Crystal, Space group, Method, Cell volume per atom [Å3/atom]
In4ZnP4S, R3m, DFT (r2SCAN), 24.7
Cd4HgS5, Imm2, DFT (PBEsol), 24.9
SrMgZn3O5, Cm, DFT (PBEsol), 11.3
GaNiMnV, F-43m, SevenNet-0 (machine-learned potential), 12.2